Simulation summary

An O atom (bonded to 4 Zn at 1.87 to 2.32 Å) in non-crystalline Ga-Zn oxide of metal composition Ga:Zn = 1:2 (pristine, quenched model 6) was studied in HSE06 on r2SCAN geometries (remark: such values missed their lab check; a learned potential made the glass), where its quadrupole coupling C_Q of ¹⁷O equals 3.95 MHz. Within LAK on r2SCAN geometries, an O atom (bonded to 4 In; 3.98 Å from the defect) (the lower in coupling of 2 such) at interstitial H (charge +1; as a hydroxyl; nearest metals In at 2.6 Å, In at 2.6 Å, In at 2.6 Å, In at 2.8 Å and In at 3.2 Å) in non-crystalline In-Ga oxide of metal composition In:Ga = 3:1 (remark: such values missed their lab check; a learned potential made the glass; includes a lasting rearrangement of the glass) is found to have a quadrupole coupling C_Q of ¹⁷O of -2.22 MHz. An O atom (bonded to 2 In and 1 Ga; 3.69 Å from the defect) at interstitial H (charge -1; as a hydroxyl; nearest metals Zn at 2.5 Å, In at 2.5 Å, In at 2.7 Å, In at 2.8 Å and In at 3.0 Å) in amorphous mixed oxide of indium, gallium and zinc in the atomic proportions 4:1:1 was studied in DFT-r2SCAN (remark: such values missed their lab check; a learned potential made the glass; metals trap two of the electrons, and in HSE06 such forms are almost never as stable as charge +1; includes a lasting rearrangement of the glass), where its quadrupole coupling C_Q of ¹⁷O equals 3.12 MHz and its field-gradient asymmetry η equals 0.45. An O atom (bonded to 3 Ga; 3.18 Å from the defect) at an O vacancy (charge 0; the missing O was bonded to 2 Ga and 1 Zn; nearest metals Ga at 1.5 Å, Ga at 1.7 Å, Zn at 2.5 Å, Ga at 3.5 Å and Ga at 3.8 Å) in non-crystalline Ga-Zn oxide of metal composition Ga:Zn = 1:1 was studied in HSE06 on r2SCAN geometries (remark: such values missed their lab check; a learned potential made the glass; the sign means little, as η is near 1), where its quadrupole coupling C_Q of ¹⁷O equals 3.64 MHz. An O atom (bonded to 2 In and 1 Ga at 1.95 to 2.04 Å) in amorphous mixed oxide of indium, gallium and zinc in the atomic proportions 2:3:1 (pristine, quenched model 4) was studied in HSE06 on r2SCAN geometries (remark: such values missed their lab check; a learned potential made the glass), where its quadrupole coupling C_Q of ¹⁷O equals 2.86 MHz. An O atom (bonded to 2 Ga at 1.79 to 1.83 Å) in non-crystalline Ga-Zn oxide of metal composition Ga:Zn = 5:1 (pristine, quenched model 5) was studied in DFT-r2SCAN (remark: such values missed their lab check; a learned potential made the glass), where its quadrupole coupling C_Q of ¹⁷O equals -4.91 MHz and its field-gradient asymmetry η equals 0.88. An O atom (bonded to 3 Ga; 2.72 Å from the defect) at interstitial H (charge +1; as a hydroxyl; nearest metals Ga at 2.4 Å, Ga at 2.5 Å, Ga at 2.6 Å, In at 2.8 Å and Ga at 2.8 Å) in non-crystalline In-Ga oxide of metal composition In:Ga = 1:5 was studied in HSE06 on r2SCAN geometries (remark: such values missed their lab check; a learned potential made the glass), where its quadrupole coupling C_Q of ¹⁷O equals 6.01 MHz. Within LAK on r2SCAN geometries, an O atom (bonded to 3 In and 1 Ga; 3.21 Å from the defect) at an O vacancy (charge +2; the missing O was bonded to 1 In and 2 Ga; nearest metals Ga at 1.8 Å, Ga at 2.3 Å, In at 2.5 Å, In at 3.1 Å and In at 3.4 Å) in non-crystalline In-Ga oxide of metal composition In:Ga = 1:1 (remark: such values missed their lab check; a learned potential made the glass; the sign means little, as η is near 1) is found to have a quadrupole coupling C_Q of ¹⁷O of -2.59 MHz. Within DFT-r2SCAN, an O atom (bonded to 3 Zn; to 4 Zn without the defect; 3.19 Å from the defect) at an O vacancy holding two H (charge 0; as two H on metals; the missing O was bonded to 4 Zn; nearest metals Zn at 1.7 Å, Zn at 2.0 Å, Zn at 2.5 Å, Zn at 3.1 Å and Zn at 3.4 Å) in non-crystalline In-Zn oxide of metal composition In:Zn = 1:3 (remark: such values missed their lab check; a learned potential made the glass; includes a lasting rearrangement of the glass) is found to have a quadrupole coupling C_Q of ¹⁷O of 4.97 MHz and a field-gradient asymmetry η of 0.33. Within DFT-r2SCAN, an O atom (bonded to 1 In and 4 Zn at 1.97 to 2.31 Å) in amorphous mixed oxide of indium, gallium and zinc in the atomic proportions 2:1:3 (pristine, quenched model 3) (remark: such values missed their lab check; a learned potential made the glass) is found to have a quadrupole coupling C_Q of ¹⁷O of -1.75 MHz and a field-gradient asymmetry η of 0.63. Within LAK on r2SCAN geometries, an O atom (of a hydroxyl; neighbours Zn at 1.94 Å (which has 4 O), Zn at 2.01 Å (4 O), Zn at 2.10 Å (4 O); H at 0.994 Å; 0.99 Å from the defect) at interstitial H (charge +1; as a hydroxyl; nearest metals Zn at 2.5 Å, Ga at 2.5 Å, Zn at 2.5 Å, Zn at 2.6 Å and Zn at 2.7 Å) in non-crystalline Ga-Zn oxide of metal composition Ga:Zn = 1:5 (remark: such values missed their lab check; a learned potential made the glass) is found to have a quadrupole coupling C_Q of ¹⁷O of -4.53 MHz and a field-gradient asymmetry η of 0.72. Within DFT-r2SCAN, an O atom (bonded to 1 Ga and 3 Zn; 2.13 Å from the defect) at interstitial H (charge +1; as a hydroxyl; nearest metals Zn at 2.4 Å, Ga at 2.5 Å, Ga at 2.5 Å, In at 2.7 Å and In at 2.8 Å) in amorphous mixed oxide of indium, gallium and zinc in the atomic proportions 1:4:1 (remark: such values missed their lab check; a learned potential made the glass; the sign means little, as η is near 1) is found to have a quadrupole coupling C_Q of ¹⁷O of 2.58 MHz and a field-gradient asymmetry η of 0.99.